Calculated properties

Task: estimate the harmonic transition-state theory on r2SCAN+rVV10//rev-vdW-DF2 result for the elementary step (CH3)2NNH2* → N(CH3)2* + NH2* over Mo(110) in the presence of 2.9 preadsorbed (CH3)3CN species per nm² (surface cell area 1.75 nm²) (remark: the same calculation in rev-vdW-DF2 missed its lab check on clean surfaces' barriers; any barrier to entering the layer is left out; may be too fast, as any rise to the separated fragments isn't counted).
Answer: log10 of the reaction probability per collision from the gas (300 °C, if the layer doesn't block it) -3.0

Task: estimate the r2SCAN+rVV10 result for AsH3 adsorbed on the clean Pd(111) surface (coverage 0.95 per nm², reacted: split into As (on Pd) and 3 × H (on Pd), 3 As-H bonds opened) (remark: this method missed its lab check; other products may be lower).
Answer: reactive adsorption energy from the gas (negative if exothermic) -4.42 eV

Q: What does r²SCAN give for ordered B-for-In substitution (1 per 8 In sites) in indium phosphide (InP) (space group F-43m, #216) (neutral In7BP8 supercell, space group F-43m, (111)[11-2] shear, all other stress components relaxed)?
A: The volume change (at 1.4% shear strain) is 0.0 %, the volume change (at 3.5% shear strain) is 0.0 %, the volume change (at 7% shear strain) is -0.1 %, the volume change (at 10.5% shear strain) is -0.3 %, the volume change (at 14% shear strain) is -0.6 % and the volume change (at 17.5% shear strain) is -0.9 %.

Task: estimate the GGA-PBEsol result for amorphous Ti48W12N40 (melt-quenched) (remark: a learned potential made the glass).
Answer: density of states at the Fermi level 0.51 states/(eV atom)

Q: What does r²SCAN give for zinc at a substitutional site (Zn(Zr)) in zirconium (Zr) (space group P63/mmc, #194) (remark: not checked against measurements)?
A: The solution energy (against bulk Zn) is -0.15 eV.

Q: What does DD-PBE0 on HSE06 geometries give for a nickel dopant on a zirconium site (Ni(Zr)) in baddeleyite (zirconium dioxide) (charge 0, spin 1, about C1 symmetry, nucleus: Ni with 6 O at 1.86 to 2.18 Å, part of the defect and with the most spin) (remark: transition-metal guests' couplings missed their lab check; a lower, rearranged state exists; much of the isotropic part may be the PAW potential's error; the orbital term is left out, and may be large)?
A: The isotropic ⁶¹Ni hyperfine coupling a is 20.9 MHz.

Q: What does r2SCAN+rVV10 on r2SCAN geometries give for the recoil ejection of W from the surface of F-modified W(110) (4.7 F nm⁻² added to the bare surface) (θ = 0° kick along the outward normal to W, anchored by 10 W-W and 1 W-F bonds, 1.59 Å below the highest atom, 0.85 nm² cell, 0 K) (remark: the same calculation in r2SCAN missed its lab check on differences between elements' cohesive energies; the free atom's calculated spin isn't the real one's)?
A: The frozen-atom removal energy (to take neutral W far away with every atom frozen) is 9.89 eV.

Q: What does LAK on r2SCAN geometries give for an In atom (bonded to 6 O at 2.09 to 2.43 Å) in amorphous indium zinc oxide with an atomic In:Zn ratio of 5:1 (non-defective cell, melt-quench realization 4) (remark: such values missed their lab check, which had only other elements; a learned potential made the glass)?
A: The quadrupole coupling C_Q of ¹¹⁵In is 102 MHz.

Q: What does HISS give for H_i close to the Ge(111)–GeO2 boundary (site in a-GeO2 at 1.5 Å from interface no. 1, coordinated by 1 O in the +1 state and by 1 O in the -1 state) (remark: one site in one model; shallow levels aren't counted; the H stays a proton, with its electrons on the stack's own atoms)?
A: The stable charge with the Fermi level at the VBM of Ge is 1 e and the stable charge with the Fermi level at the CBM of Ge is -1 e.

Q: What does harmonic transition-state theory on r2SCAN+rVV10//rev-vdW-DF2 give for Ir(cod)(Cp)* → Ir(cyclo[CH2CH2CHCHCH2CHCHCH])(Cp)* + H* on Ir(100) (cod: 1,5-cyclooctadiene) (remark: the same calculation in rev-vdW-DF2 missed its lab check on barriers; an adsorbate's ring lies on the surface, and has nearly left its metal)?
A: The log10 of the backward rate constant in s⁻¹ (300 °C, per site at unit coverages) is -25.9.

Task: estimate the PBEsol on HSE06 geometries result for an yttrium–vacancy defect pair (Y(Al)–v(O)) in alpha-aluminum oxide (charge -1, spin 1/2, about C1 symmetry, nucleus: Al with 5 O at 1.82 to 2.05 Å, 2.7 Å from the atom with the most spin) (remark: the isotropic part lacks core polarization).
Answer: isotropic ²⁷Al hyperfine coupling a 451 MHz and axial ²⁷Al hyperfine coupling b (A∥ = a + 2b) 20.7 MHz

Q: What does r2SCAN+rVV10 give for the etch step *Sn + *OH + HF(g) → *Sn-F + H2O(g) (HF turning OH into H2O) on hydroxylated rutile SnO2(110), with 4.7 terminal OH and 4.7 bridging OH per nm² (1.29 nm² surface cell) (remark: sensitive to the slab's thickness)?
A: The zero-point correction to the adsorption energy before reaction is 0.04 eV and the zero-point correction to the reaction energy (from the separated reactants to the separated products) is 0.01 eV.

Task: estimate the r2SCAN+rVV10 on rescaled r2SCAN geometries result for an interstitial chlorine atom (Cl(i)) in titanium disilicide (TiSi2) (space group Cmcm, #63) (in 1 bar HCl + 1 bar H2, provided no compound precipitates) (remark: not checked against measurements).
Answer: log10 of the solubility in Cl atoms per host atom (100 °C) -98.3, log10 of the solubility in Cl atoms per host atom (400 °C) -57.0 and log10 of the solubility in Cl atoms per host atom (800 °C) -37.8

Q: What does HSE give for Be on Al's site next to Y on Al's site in wurtzite AlN (space group P63mc) (charge 0, spin 1/2, about C1 symmetry, nucleus: N with 1 Be at 1.79 Å and 3 Al at 1.88 to 1.89 Å, 2.61 Å from the atom with the most spin)?
A: The net p spin on the atom (in its PAW sphere) is 0.111 electrons.

Q: What does HSE06 on r2SCAN geometries give for a Zn atom (bonded to 4 O; 3.01 Å from the defect) at an O vacancy (charge +2; the missing O was bonded to 1 In and 3 Zn; nearest metals Zn at 2.3 Å, In at 2.4 Å, Zn at 2.8 Å, Zn at 2.9 Å and Zn at 3.0 Å) in amorphous indium zinc oxide with an atomic In:Zn ratio of 1:2 (remark: such values missed their lab check; a learned potential made the glass)?
A: The quadrupole coupling C_Q of ⁶⁷Zn is -18.8 MHz.

Q: What does ωB97M-V/C-PCM//B3LYP-D4 give for the wet-etch step in which aqueous HF2⁻ breaks the Ta-O bond of the Ta2O5 cluster model TaO(OH)2-OTaO(OH)2 (explicit solvation by 4 further H2O, 1 mol dm⁻³ etchant, mechanism in which the metal first coordinates the new ligand) (remark: this method missed its lab check; no saddle was found, so a constrained structure stands in for it; includes the metal's uptake of water; the metal may hold too few waters; forms with a further bridge, which can be much lower, were left out)?
A: The Gibbs energy of the second transition state relative to the separated reactants (Ta-F forms and H transfer, 25 °C) is -165.4 kJ/mol.

Task: estimate the HSE06 on r2SCAN geometries result for interstitial Zn atom at the Ga-type core of the Frank partial of vacancy character in gallium arsenide (GaAs) (space group F-43m, #216) (Burgers vector b = 1/3⟨111⟩, dislocation line ∥ ⟨110⟩, stacking fault plane (111), most stable core found, defect spacing along the line 16.0 Å) (remark: not checked against measurements).
Answer: most stable charge state (at the core, Fermi level at mid-gap) 0.00 e, most stable charge state (in the bulk, Fermi level at mid-gap) 2 e, transition level above the bulk valence band (+2/0, at the core) 0.26 eV and transition level above the bulk valence band (+2/0, in the bulk) 0.78 eV

Task: estimate the DFT-LDA result for sphalerite-type ZnO with Li and In occupying 25% and 25% of the cation sublattice, respectively (fully relaxed Zn24Li12In12O48 supercell, one special quasi-random structure) (remark: not checked against measurements).
Answer: lattice constant a 4.555 Å

Q: What does r²SCAN give for interstitial H in amorphous In-Sn-Zn-O with an In:Sn:Zn atomic ratio of 4:1:1 (in charge state +1, bonded as H–O(Zn)(In)2 with O–Zn 2.08 Å and O–In 2.16, 2.36 Å, next O 1.91 Å from H) (remark: a learned potential made the glass; this method's wavenumbers just missed their lab check)?
A: The harmonic O-H stretch wavenumber is 3555 cm-1, the O-H bond length is 0.973 Å and the Bader charge of H is 0.59 e.

Task: estimate the r²SCAN result for NbAl3 (space group I4/mmm) (D022 structure, in compression along [100], other stresses relaxed) (remark: past the first instability in r2SCAN).
Answer: lowest phonon frequency (over a small supercell's wavevectors without the translations, negative if imaginary, at 12% compressive strain) -2.18 THz

Q: What does r2SCAN-D4//rev-vdW-DF2 give for the sublimation 1/2 Ce2(OtBu)8(s) → CeC16H36O4(g) (molecular crystal, space group P21/c, Z = 2 in the primitive cell) (remark: the same calculation in rev-vdW-DF2 missed its lab check on differences between like compounds)?
A: The static sublimation energy (no vibrations) is 147.9 kJ/mol and the sublimation enthalpy at 298 K is 142.0 kJ/mol.

Q: What does HSE give for an indium–hydrogen defect pair (In(Hf)–H(i)) in monoclinic hafnia (charge +1, spin 1/2, about C1 symmetry, nucleus: In with 6 O at 2.07 to 2.33 Å, part of the defect, 2.51 Å from the atom with the most spin) (remark: the isotropic part lacks core polarization)?
A: The isotropic ¹¹⁵In hyperfine coupling a is -120 MHz and the axial ¹¹⁵In hyperfine coupling b (A∥ = a + 2b) is 2.30 MHz.

Task: estimate the DD-r2SCAN result for an aluminum–aluminum defect pair (Al(Si)–Al(Si)) in zincblende silicon carbide (charge-state-specific ground-state geometry) (remark: not checked against measurements).
Answer: relaxation volume (charge -1, Fermi level at the valence band top) 7.5 Å³, relaxation volume (charge -1, Fermi level at the conduction band bottom) 7.8 Å³, slope of the formation energy with tensile biaxial strain in the (001) plane (charge -1, Fermi level at the valence band top, minimum over orientations) -175 meV/%, slope of the formation energy with tensile biaxial strain in the (001) plane (charge -1, Fermi level at the valence band top, maximum over orientations) -93 meV/%, slope of the formation energy with tensile strain under uniaxial stress along [110] (charge -1, Fermi level at the valence band top, minimum over orientations) -98 meV/% and slope of the formation energy with tensile strain under uniaxial stress along [110] (charge -1, Fermi level at the valence band top, maximum over orientations) -1 meV/%

Task: estimate the r2SCAN-D4/SMD//B3LYP-D4 result for the reaction of NH2OH with GeH3(GeH3) in water to give GeH3(ONH2) and GeH4 (non-ionized species at 1 mol·L⁻¹ in pure water, solvent not modeled explicitly) (remark: checked against only a few measurements).
Answer: Gibbs energy of reaction at 25 °C 13.0 kJ/mol

Task: estimate the G0W0@ωB97X-D3(BJ)//ωB97X-D3(BJ) result for gaseous Zr(NMe2)3(SMe) (name: tris(dimethylamido)(methanethiolato)zirconium) (remark: not checked against measurements).
Answer: binding energy of occupied level 13 (counted from the highest, with levels of like energy grouped) 15.4 eV, binding energy of occupied level 14 (counted from the highest, with levels of like energy grouped) 15.9 eV, binding energy of occupied level 15 (counted from the highest, with levels of like energy grouped) 19.0 eV, binding energy of occupied level 16 (counted from the highest, with levels of like energy grouped) 19.7 eV, binding energy of occupied level 17 (counted from the highest, with levels of like energy grouped) 22.8 eV and binding energy of occupied level 18 (counted from the highest, with levels of like energy grouped) 23.2 eV

Q: What does r2SCAN+rVV10 give for the band of the Si-O stretch of OH bonded to Hf and Si (one mode per cell) at the reacting site after the step Hf-O-H* + ZrCl4 → Hf-O-ZrCl3* + HCl (earlier: HfCl4 binds at O-H and loses Cl as HCl, then H2O replaces the grafted group's Cl with OH, releasing HCl (three times)) on hydroxylated α-cristobalite SiO2(101) (single silanols, 4.9 OH/nm²) (cell area 1.6 nm²) (remark: the product may have lower forms)?
A: The mean length of the stretching bonds is 1.686 Å and the Cartesian force constant between the bond's two atoms (along the bond) is 17.3 eV/Å².

Q: What does PBEsol on HSE06 geometries give for a hafnium–fluorine defect pair (Hf(In)–F(i)) in cubic indium(III) oxide (charge +1, spin 1/2, on the In site with 6 O at a mean 2.19 Å, about C1 symmetry, nucleus: In with 6 O at 2.09 to 2.23 Å, 2.13 Å from the atom with the most spin) (remark: a lower, rearranged state exists)?
A: The quadrupole coupling eQVzz/h of ¹¹⁵In is 129 MHz and the net spin on the atom (in its Voronoi cell) is -0.004 electrons.

Q: What does HSE give for an O atom (bonded to 1 Si at 1.59 Å and 1 Zn at 1.88 Å with an angle of 134°; 1.7 Å from the defect's centre; 0.7 Å into the amorphous InGaZnO4 from the interface) at interstitial H (charge +1; 2.5 Å into the amorphous InGaZnO4 from the interface) in a stack of a-SiO2-coated a-InGaZnO4 (remark: one small model of the interface)?
A: The intrinsic-atomic-orbital (IAO) charge of O (ground state) is -1.07 e.

Q: What does r2SCAN with semicore states give for an O atom (bonded to 1 In and 3 Zn at 1.89 to 2.07 Å) in In-Ga-Zn oxide (amorphous, 5:1:6 metal atomic ratio) (non-defective cell, melt-quench realization 7) (remark: such values missed their lab check; a learned potential made the glass)?
A: The quadrupole coupling C_Q of ¹⁷O is -1.52 MHz.

Q: What does GGA-PBEsol give for the reconfigured defect derived from H substituting for Al in AlCu (space group C2/m, #12) (initial position: Al(4i), nearest Cu at 2.50 Å, β = 125°) (remark: not checked against measurements; a host atom left its site as it relaxed)?
A: The formation energy relative to that of H's most stable site (extreme Cu-rich limit, where a native defect costs no energy) is 0.85 eV, the formation energy relative to that of H's most stable site (extreme Al-rich limit, where a native defect costs no energy) is 1.47 eV and the formation energy relative to that of H's most stable site (chemical potentials midway between their two extremes) is 1.08 eV.

Task: estimate the r2SCAN with semicore states result for the 12 Zn atoms in In-Ga-Zn oxide (amorphous, 2:3:1 metal atomic ratio) (non-defective cell, melt-quench realization 7) (remark: such values missed their lab check; a learned potential made the glass).
Answer: mean size of the quadrupole coupling C_Q of ⁶⁷Zn (over all) 19.9 MHz, mean size of the quadrupole coupling C_Q of ⁶⁷Zn (over the 7 bonded to 4 O) 18.8 MHz and mean size of the quadrupole coupling C_Q of ⁶⁷Zn (over the 5 bonded to 5 O) 21.5 MHz

Task: estimate the r²SCAN result for cleavage fracture on a (100) plane decorated with Ir_Ti substitutional defects in titanium nitride (TiN) (space group Fm-3m, #225) (2.79 Ir/nm² (1 per 4 in-plane primitive cells), charge-neutral cell, cleavage between planes 2.12 Å apart, Ti and N outermost on both faces, Ir on the relaxed post-cleavage surface) (remark: may depend on the slab's thickness).
Answer: work function (of the face with Ir) 3.8 eV